Simulation summary

When tetragonal Rb₄U₃PuO₁₂ (I4/mmm) is calculated with r2SCAN+U, the formation energy relative to the convex hull is 35 meV/atom and the theoretical density is 7.59 g/cm³.
We ran DFT (r2SCAN) on tetragonal RhPdP (P4/nmm) and found that its intensity reflection coefficient at 450 nm is 45 %, its intensity reflection coefficient at 550 nm is 48 %, its intensity reflection coefficient at 633 nm is 50 % and its intensity reflection coefficient at 650 nm is 49 %.
When monoclinic C₁₄H₁₄N₆O (Cc) is calculated with r2SCAN+rVV10, the dNN(C–H) is 1.07 Å, the first-neighbor distance r(C–C) is 1.20 Å, the dNN(C–N) is 1.33 Å, the first-neighbor distance r(N–N) is 1.35 Å and the dNN(C–O) is 1.41 Å.
We ran DFT (r2SCAN) on monoclinic CsRbRu₂O₈ (C2/m) and found that its atomic volume is 19 A^3/atom.
We ran r2SCAN+rVV10 on C15H14BrN3O4 (P21) and found that its atomic volume is 10 A^3/atom.
When hexagonal EuGa₂ (P6/mmm) is calculated with DFT (r2SCAN), the normalized volume derivative of the magnetic moment, (V/M)(dM/dV) is 0.03 and the bulk modulus under hydrostatic loading is 48.6 GPa.
When CrCuAl2 (P4/mmm) is calculated with DFT (r2SCAN), the Cr 3d PDOS per atom integrated over occupied states is 5.3, the occupied Cr 3d band center relative to the Fermi level is -2.19 eV, the Cu 3d PDOS per atom integrated over occupied states is 9.7, the occupied Cu 3d band center relative to the Fermi level is -3.94 eV, the Al 3p PDOS per atom integrated over occupied states is 2.4 and the occupied Al 3p band center relative to the Fermi level is -4.12 eV.
We ran r2SCAN+U on trigonal AgCoMnCl₆ (P3̄1c) and found that its Bader partial charge averaged over Ag sites is 0.79 e, its Bader partial charge averaged over Co sites is 1.28 e, its Bader partial charge averaged over Mn sites is 1.54 e and its Bader partial charge averaged over Cl sites is -0.60 e.